{"formula": "zinc-blende ZnS(110) with as many H2S as top-layer Zn, one in three dissociated to SH and H", "case": "surface Zn atom (bonded to 3 S, and to S of the adsorbate; 2.1 Å below the adsorbate-free surface's top heavy atom) beside reacted EtSH (bonded to the surface, from which H2S came loose), coverage 0.82 per nm²", "xc": "PBEsol ΔSCF on r²SCAN+rVV10 geometries", "remark": "its lab check passed, but had no case like this; the surface is metastable, as it has a lower form; its calibration, in a metal, may not carry over; other products may be lower", "EB(Zn 2p3/2) (adsorbate-free surface E_vac = 0, calibrated to one experimental line) [eV]": 1026.41}
{"formula": "(0001)-oriented wurtzite-phase ZnO, surface-hydroxylated to 5.6 bridging OH groups/nm²", "case": "surface Zn atom (bonded to 3 O, and to C of the adsorbate; 1.2 Å below the adsorbate-free surface's top heavy atom) beside intact adsorbed acetylacetone (enol), coverage 0.92 per nm²", "xc": "r²SCAN ΔSCF on r²SCAN+rVV10 geometries", "remark": "the slab has an unscreened polarization field; the slab's own field lowers the top's lines by roughly 0.2 eV against the substrate's; its calibration, in a metal, may not carry over; at best metastable, as a reacted form is lower; a bond of the surface opens", "EB(Zn 2p3/2) (adsorbate-free surface E_vac = 0, calibrated to one experimental line) [eV]": 1024.35}
{"formula": "bare (111)-oriented aluminum surface", "case": "Zn atom (bonded to 7 Al of the surface) of the adsorbed product of the step ZnEt* → Zn* + Et* (earlier: ZnEt2 dissociates at its bond to Et), coverage 0.91 per nm²", "xc": "r²SCAN ΔSCF on r²SCAN+rVV10 geometries", "remark": "its lab check passed, but had no case like this; its calibration, in a metal, may not carry over; the product may have lower forms", "Zn 2p3/2 core-level binding energy relative to EF (calibrated against one experimental peak) [eV]": 1021.58}